formula  symmetry  system  functional  remark  result
MgZnO2  P-4m2  Ag substituting for Mg, 1 in 8  DFT (PBE)  -  total magnetic moment per cell 1 μB; highest spin moment of any atom 0.290 μB
TiSiO4  #216  point defect Bi_Si, 1 in every 4 substituted  DFT (PBEsol)  -  total magnetic moment per cell 0.999 μB; highest spin moment of any atom 0.161 μB
ScAlO3  #161  point defect V_Al^0, supercell size: 40 atoms  DFT (r2SCAN)  -  total magnetic moment per cell 3 μB; highest spin moment of any atom 0.464 μB
BP  -  O substituting for P in a sheet, 1 in 16  DFT-LDA  doubtful  total magnetic moment per cell 0.981 μB
Y3Sc2InN6  Pm  neutral Y vacancy (site 3 of 3), 24-atom cell  DFT (PBEsol)  doubtful: the moment doesn't fit the electron count, so bands are partly filled on this k-mesh  total magnetic moment per cell 1.617 μB; highest spin moment of any atom 0.262 μB
Ti2NbVO8  #1  point defect Pb_Ti (site 2 of 2), 1 in every 6 substituted  DFT (r2SCAN)  -  total magnetic moment per cell 4 μB; highest spin moment of any atom 1.177 μB
CaFCl  #129  point defect O_F, doped with 12.5% oxygen and biaxially strained by +0.75% in the (001) plane  DFT-LDA  -  total magnetic moment per cell 0.999 μB; highest spin moment of any atom 0.466 μB
ordered ZnS0.25Se0.5Te0.25  #25  point defect As_Te, 1 in every 4 substituted  DFT (PBE)  doubtful  total magnetic moment per cell 0.081 μB; highest spin moment of any atom 0.011 μB
ordered Zr0.25Ti0.75O2  #10  point defect V_O^0 (site 2 of 4), supercell size: 48 atoms  optB86b-vdW  -  total magnetic moment per cell 0.005 μB; highest spin moment of any atom 0.001 μB
Mo4S3Se4Te  P3m1  neutral Mo vacancy (site 2 of 4), 48-atom cell  optB88-vdW  doubtful: the moment doesn't fit the electron count, so bands are partly filled on this k-mesh  total magnetic moment per cell 0.521 μB; highest spin moment of any atom 0.085 μB
SiGe5N8  Pm  Bi substituting for Ge (site 5 of 5), 1 in 10  DFT (r2SCAN)  doubtful: the moment doesn't fit the electron count, so bands are partly filled on this k-mesh  total magnetic moment per cell 0.721 μB; highest spin moment of any atom 0.142 μB
CsLaNF  #160  point defect O_N, 1 in every 7 substituted  DFT (PBE)  doubtful  total magnetic moment per cell 0.334 μB; highest spin moment of any atom 0.009 μB